First-principles data

1. α-cristobalite SiO2(101) slab with single (Q3) silanols at a coverage of 4.9 nm⁻², C atom (in C4H10Ga; bonded to 3 H and C; one of 2 alike) of the adsorbed product of the step O-H* + GaEt3 → O-GaEt2* + C2H6, coverage = 0.61/nm2: r2SCAN+rVV10 (remark: the product may have lower forms) C–H bond length 1.09 Å, bond distance R(C–C) 1.53 Å, height h above the top non-H atom of the adsorbate-free slab 1.5 Å